amorphous In-Ga-O with In:Ga = 1:1, Ga atom (bonded to 4 O at 1.84 to 1.85 Å), melt-quench model no. 4, without defects; r²SCAN (remark: such values missed their lab check; a learned potential made the glass); quadrupole coupling C_Q of ⁷¹Ga -9.4 MHz; field-gradient asymmetry η 0.23
Ga2O3 in the amorphous state, Ga atom (bonded to 5 O at 1.86 to 1.99 Å), melt-quench model no. 1, without defects; r2SCAN with semicore states (remark: such values missed their lab check; a learned potential made the glass; the sign means little, as η is near 1); quadrupole coupling C_Q of ⁷¹Ga 23.1 MHz
amorphous oxide with a metal composition of In:Ga:Zn = 4:2:3, Ga atom (bonded to 4 O at 1.84 to 1.88 Å), melt-quench model no. 2, without defects; r²SCAN (remark: such values missed their lab check; a learned potential made the glass); quadrupole coupling C_Q of ⁷¹Ga -8.4 MHz; field-gradient asymmetry η 0.89
InGaZnO4 (amorphous, quench rate = 3 K/ps), Ga atom (bonded to 4 O; to 5 O without the defect; 2.70 Å from the defect) at an O vacancy (charge +2; the missing O was bonded to 1 In, 1 Ga and 2 Zn; nearest metals Zn at 1.8 Å, Zn at 1.8 Å, Ga at 2.7 Å, In at 3.0 Å and Zn at 3.0 Å); LAK on r2SCAN geometries (remark: such values missed their lab check; a learned potential made the glass; includes a lasting rearrangement of the glass); quadrupole coupling C_Q of ⁷¹Ga 16.2 MHz